First-principles data

Ge2Si (P3m1) | PBE0@PBE | calculated band-gap energy 1.66 eV